Computed values

When an O atom (bonded to 4 In; 3.80 Å from the defect) at interstitial H (charge -1; as a hydroxyl; nearest metals Ga at 2.4 Å, In at 2.6 Å, In at 2.6 Å, Ga at 2.8 Å and In at 2.9 Å) in non-crystalline In-Ga oxide of metal composition In:Ga = 2:1 is calculated with DFT (r2SCAN) (remark: such values missed their lab check; a learned potential made the glass; metals trap two of the electrons, and in HSE06 such forms are almost never as stable as charge +1), the ¹⁷O quadrupole coupling constant (C_Q) is 1.76 MHz and the η_Q is 0.63.
We ran DFT (r2SCAN) on an O atom (bonded to 2 Ga and 1 Zn; 2.61 Å from the defect) at interstitial H (charge -1; as H on metal; nearest metals Zn at 1.6 Å, Ga at 2.6 Å, Zn at 2.6 Å, Zn at 3.0 Å and Ga at 3.1 Å) in amorphous Ga-Zn oxide (Ga:Zn = 1:1) (remark: such values missed their lab check; a learned potential made the glass; usually not the lowest form at this charge) and found that its ¹⁷O quadrupole coupling constant (C_Q) is -5.15 MHz and its η_Q is 0.67.
We ran LAK on r2SCAN geometries on an O atom (bonded to 3 In; 3.07 Å from the defect) at an O vacancy holding one H (charge -1; as H on metal; the missing O was bonded to 2 In and 1 Ga; nearest metals In at 2.0 Å, In at 2.0 Å, In at 3.4 Å, In at 3.4 Å and In at 3.5 Å) in non-crystalline In-Ga oxide of metal composition In:Ga = 3:1 (remark: such values missed their lab check; a learned potential made the glass; metals trap two of the electrons, and in HSE06 such forms are almost never as stable as charge +1) and found that its ¹⁷O quadrupole coupling constant (C_Q) is 5.07 MHz.
We ran DFT (r2SCAN) on an O atom (bonded to 3 In and 1 Ga; 2.38 Å from the defect) at interstitial H (charge +1; as a hydroxyl; nearest metals Zn at 2.4 Å, In at 2.6 Å, In at 2.7 Å, In at 2.8 Å and In at 2.8 Å) in amorphous InGaZnO4 (cooled at 3 K/ps) (remark: such values missed their lab check; a learned potential made the glass) and found that its ¹⁷O quadrupole coupling constant (C_Q) is -3.59 MHz and its η_Q is 0.06.
When an O atom (bonded to 3 In and 1 Ga at 1.93 to 2.31 Å) in a-InGaZnO (In:Ga:Zn = 3:1:2) (defect-free, quenched sample 5) is calculated with LAK on r2SCAN geometries (remark: such values missed their lab check; a learned potential made the glass), the ¹⁷O quadrupole coupling constant (C_Q) is -2.49 MHz.
We ran DFT (r2SCAN) on an O atom (bonded to 3 In; 3.92 Å from the defect) at an O vacancy holding one H (charge +1; as H on metal; the missing O was bonded to 2 In and 1 Ga; nearest metals Ga at 1.6 Å, In at 2.2 Å, In at 2.6 Å, In at 3.2 Å and In at 3.6 Å) in a-InGaZnO (In:Ga:Zn = 3:1:1) (remark: such values missed their lab check; a learned potential made the glass) and found that its ¹⁷O quadrupole coupling constant (C_Q) is -2.15 MHz and its η_Q is 0.55.
We ran LAK on r2SCAN geometries on an O atom (bonded to 1 In, 1 Ga and 2 Zn; 2.89 Å from the defect) at interstitial H (charge +1; as a hydroxyl; nearest metals Zn at 2.5 Å, Zn at 2.5 Å, In at 2.7 Å, Ga at 2.9 Å and Zn at 3.0 Å) in amorphous In-Ga-Zn oxide (In:Ga:Zn = 1:3:6) (remark: such values missed their lab check; a learned potential made the glass; the structure isn't a minimum in HSE06) and found that its ¹⁷O quadrupole coupling constant (C_Q) is 2.78 MHz.
We ran HSE06 on r2SCAN geometries on an O atom (of a hydroxyl; neighbours Ga at 1.89 Å (which has 4 O), Ga at 2.00 Å (5 O); H at 0.967 Å; 0.97 Å from the defect) at interstitial H (charge +1; as a hydroxyl; nearest metals Ga at 2.5 Å, Ga at 2.5 Å, Ga at 2.7 Å, Ga at 2.8 Å and Ga at 3.1 Å) in non-crystalline In-Ga oxide of metal composition In:Ga = 1:5 (remark: such values missed their lab check; a learned potential made the glass; the sign means little, as η is near 1) and found that its ¹⁷O quadrupole coupling constant (C_Q) is 7.42 MHz and its η_Q is 0.94.
When an O atom (bonded to 3 In and 1 Zn; 2.79 Å from the defect) at an O vacancy (charge +2; the missing O was bonded to 3 In and 1 Zn; nearest metals Zn at 2.5 Å, In at 2.6 Å, In at 2.7 Å, In at 2.7 Å and In at 3.0 Å) in non-crystalline In-Zn oxide of metal composition In:Zn = 5:1 is calculated with DFT (r2SCAN) (remark: such values missed their lab check; a learned potential made the glass; the sign means little, as η is near 1), the ¹⁷O quadrupole coupling constant (C_Q) is -1.13 MHz and the η_Q is 0.94.
We ran r2SCAN with semicore states on an O atom (bonded to 3 In and 1 Zn at 2.12 to 2.28 Å) in a-InGaZnO (In:Ga:Zn = 10:1:1) (defect-free, quenched sample 3) (remark: such values missed their lab check; a learned potential made the glass) and found that its ¹⁷O quadrupole coupling constant (C_Q) is -1.95 MHz.
When an O atom (bonded to 3 In and 1 Zn; 2.97 Å from the defect) at interstitial H (charge -1; as a hydroxyl; nearest metals Zn at 2.3 Å, Zn at 2.5 Å, Zn at 2.7 Å, In at 2.7 Å and In at 2.8 Å) in a-InGaZnO (In:Ga:Zn = 4:2:3) is calculated with LAK on r2SCAN geometries (remark: such values missed their lab check; a learned potential made the glass; it may ionize in a larger cell; metals trap two of the electrons, and in HSE06 such forms are almost never as stable as charge +1), the ¹⁷O quadrupole coupling constant (C_Q) is 1.37 MHz.
When an O atom (bonded to 1 In and 3 Zn at 1.91 to 2.15 Å) in a-InGaZnO (In:Ga:Zn = 2:1:2) (defect-free, quenched sample 3) is calculated with HSE06 on r2SCAN geometries (remark: such values missed their lab check; a learned potential made the glass; the sign means little, as η is near 1), the ¹⁷O quadrupole coupling constant (C_Q) is 2.62 MHz.
We ran LAK on r2SCAN geometries on an O atom (bonded to 1 In, 1 Ga and 2 Zn; to 1 Ga and 2 Zn without the defect; 3.42 Å from the defect) at an O vacancy (charge 0; the missing O was bonded to 1 In, 1 Ga and 2 Zn; nearest metals Zn at 1.7 Å, In at 1.7 Å, Ga at 2.0 Å, Zn at 2.4 Å and Zn at 3.5 Å) in a-InGaZnO (In:Ga:Zn = 2:1:3) (remark: such values missed their lab check; a learned potential made the glass; it may ionize in a larger cell; includes a lasting rearrangement of the glass) and found that its ¹⁷O quadrupole coupling constant (C_Q) is -2.63 MHz.
We ran r2SCAN with semicore states on an O atom (bonded to 3 Ga at 1.87 to 1.92 Å) in a-InGaZnO (In:Ga:Zn = 1:4:1) (defect-free, quenched sample 1) (remark: such values missed their lab check; a learned potential made the glass) and found that its ¹⁷O quadrupole coupling constant (C_Q) is 4.61 MHz.
We ran LAK on r2SCAN geometries on an O atom (bonded to 2 In and 1 Ga; 2.37 Å from the defect) at an O vacancy holding one H (charge +1; as H on metal; the missing O was bonded to 4 In; nearest metals In at 2.2 Å, In at 2.3 Å, In at 2.4 Å, In at 2.5 Å and In at 3.7 Å) in amorphous In-Ga oxide (In:Ga = 1:1) (remark: such values missed their lab check; a learned potential made the glass) and found that its ¹⁷O quadrupole coupling constant (C_Q) is 4.63 MHz.
We ran HSE06 on r2SCAN geometries on an O atom (bonded to 1 In and 2 Ga; 2.25 Å from the defect) at an O vacancy (charge +2; the missing O was bonded to 1 In and 2 Ga; nearest metals Ga at 2.2 Å, In at 2.6 Å, Ga at 3.0 Å, Zn at 3.4 Å and In at 3.5 Å) in a-InGaZnO (In:Ga:Zn = 1:3:2) (remark: such values missed their lab check; a learned potential made the glass; includes a lasting rearrangement of the glass; the sign means little, as η is near 1) and found that its ¹⁷O quadrupole coupling constant (C_Q) is 4.79 MHz.
We ran HSE06 on r2SCAN geometries on an O atom (bonded to 2 In and 2 Zn; 3.51 Å from the defect) at interstitial H (charge +1; as a hydroxyl; nearest metals Zn at 2.4 Å, In at 2.7 Å, In at 2.7 Å, Zn at 2.8 Å and In at 2.9 Å) in non-crystalline In-Zn oxide of metal composition In:Zn = 2:1 (remark: such values missed their lab check; a learned potential made the glass; includes a lasting rearrangement of the glass; the sign means little, as η is near 1) and found that its ¹⁷O quadrupole coupling constant (C_Q) is 3.34 MHz.
We ran HSE06 on r2SCAN geometries on an O atom (bonded to 1 In and 2 Ga; 3.28 Å from the defect) at interstitial H (charge -1; as a hydroxyl; nearest metals Ga at 2.5 Å, In at 2.5 Å, Ga at 2.6 Å, Ga at 3.0 Å and Ga at 3.0 Å) in a-InGaZnO (In:Ga:Zn = 2:3:1) (remark: such values missed their lab check; a learned potential made the glass; it may ionize in a larger cell; metals trap two of the electrons, and in HSE06 such forms are almost never as stable as charge +1) and found that its ¹⁷O quadrupole coupling constant (C_Q) is 5.40 MHz.
We ran DFT (r2SCAN) on an O atom (bonded to 4 In; 3.77 Å from the defect) at interstitial H (charge -1; as H on metal; nearest metals Zn at 1.7 Å, Zn at 1.8 Å, In at 2.8 Å, Zn at 2.9 Å and Zn at 3.1 Å) in non-crystalline In-Zn oxide of metal composition In:Zn = 1:1 (remark: such values missed their lab check; a learned potential made the glass; usually not the lowest form at this charge) and found that its ¹⁷O quadrupole coupling constant (C_Q) is 1.37 MHz and its η_Q is 0.45.
We ran LAK on r2SCAN geometries on an O atom (bonded to 1 Ga and 3 Zn; 2.86 Å from the defect) at interstitial H (charge -1; as H on metal; nearest metals Zn at 1.6 Å, Zn at 1.7 Å, Zn at 2.9 Å, Ga at 3.0 Å and Zn at 3.2 Å) in non-crystalline Ga-Zn oxide of metal composition Ga:Zn = 1:2 (remark: such values missed their lab check; a learned potential made the glass; usually not the lowest form at this charge) and found that its ¹⁷O quadrupole coupling constant (C_Q) is -1.95 MHz.
We ran LAK on r2SCAN geometries on an O atom (bonded to 3 Ga; 2.90 Å from the defect) at an O vacancy holding two H (charge 0; as two H on metals; the missing O was bonded to 3 Ga; nearest metals Ga at 1.6 Å, Ga at 2.0 Å, Ga at 2.1 Å, Ga at 3.5 Å and Ga at 3.5 Å) in amorphous Ga-Zn oxide (Ga:Zn = 5:1) (remark: such values missed their lab check; a learned potential made the glass) and found that its ¹⁷O quadrupole coupling constant (C_Q) is 3.00 MHz.
We ran DFT (r2SCAN) on an O atom (bonded to 4 Zn; 3.05 Å from the defect) at an O vacancy holding two H (charge 0; as two H on metals; the missing O was bonded to 4 In; nearest metals In at 2.3 Å, In at 2.6 Å, In at 2.6 Å, In at 2.8 Å and Zn at 3.0 Å) in non-crystalline In-Zn oxide of metal composition In:Zn = 1:2 (remark: such values missed their lab check; a learned potential made the glass) and found that its ¹⁷O quadrupole coupling constant (C_Q) is 2.68 MHz and its η_Q is 0.46.
We ran DFT (r2SCAN) on an O atom (neighbours Zn at 2.02 Å (which has 4 O), In at 2.13 Å (5 O), In at 2.23 Å (5 O), In at 2.26 Å (5 O); 2.54 Å from the defect) at interstitial H (charge -1; as H on metal; nearest metals In at 1.8 Å, In at 2.0 Å, In at 2.9 Å, In at 3.0 Å and Ga at 3.0 Å) in amorphous In-Ga-Zn oxide (In:Ga:Zn = 4:1:1) (remark: such values missed their lab check; a learned potential made the glass; usually not the lowest form at this charge; the sign means little, as η is near 1) and found that its ¹⁷O quadrupole coupling constant (C_Q) is -1.50 MHz and its η_Q is 0.99.
When an O atom (bonded to 1 In and 3 Zn; 3.42 Å from the defect) at an O vacancy (charge +2; the missing O was bonded to 2 In and 2 Zn; nearest metals In at 2.2 Å, Zn at 2.5 Å, Zn at 2.5 Å, In at 2.7 Å and In at 3.2 Å) in amorphous In-Zn oxide (In:Zn = 1:3) is calculated with DFT (r2SCAN) (remark: such values missed their lab check; a learned potential made the glass), the ¹⁷O quadrupole coupling constant (C_Q) is 4.15 MHz and the η_Q is 0.26.
We ran LAK on r2SCAN geometries on an O atom (bonded to 1 In and 3 Zn; to 2 In and 2 Zn without the defect; 3.39 Å from the defect) at interstitial H (charge -1; as a hydroxyl; nearest metals Zn at 2.4 Å, Zn at 2.5 Å, In at 2.5 Å, In at 2.9 Å and In at 3.3 Å) in a-InGaZnO (In:Ga:Zn = 5:1:3) (remark: such values missed their lab check; a learned potential made the glass; it may ionize in a larger cell; metals trap two of the electrons, and in HSE06 such forms are almost never as stable as charge +1; includes a lasting rearrangement of the glass) and found that its ¹⁷O quadrupole coupling constant (C_Q) is -2.32 MHz.
We ran LAK on r2SCAN geometries on an O atom (bonded to 4 Zn; 3.21 Å from the defect) at an O vacancy holding one H (charge +1; as H on metal; the missing O was bonded to 1 In, 1 Ga and 2 Zn; nearest metals Ga at 1.9 Å, Zn at 2.0 Å, In at 2.5 Å, Zn at 2.6 Å and Zn at 3.3 Å) in amorphous In-Ga-Zn oxide (In:Ga:Zn = 1:1:4) (remark: such values missed their lab check; a learned potential made the glass) and found that its ¹⁷O quadrupole coupling constant (C_Q) is -2.37 MHz.
We ran DFT (r2SCAN) on an O atom (bonded to 2 In, 1 Ga and 1 Zn at 1.92 to 2.35 Å) in a-InGaZnO (In:Ga:Zn = 2:2:1) (defect-free, quenched sample 3) (remark: such values missed their lab check; a learned potential made the glass) and found that its ¹⁷O quadrupole coupling constant (C_Q) is -2.90 MHz and its η_Q is 0.63.
We ran DFT (r2SCAN) on an O atom (bonded to 2 In and 2 Zn; 3.82 Å from the defect) at an O vacancy holding one H (charge +1; as H on metal; the missing O was bonded to 1 In, 1 Ga and 1 Zn; nearest metals Ga at 1.8 Å, In at 2.0 Å, Zn at 2.8 Å, In at 3.4 Å and Zn at 3.7 Å) in amorphous In-Ga-Zn oxide (In:Ga:Zn = 5:1:6) (remark: such values missed their lab check; a learned potential made the glass) and found that its ¹⁷O quadrupole coupling constant (C_Q) is 4.96 MHz and its η_Q is 0.40.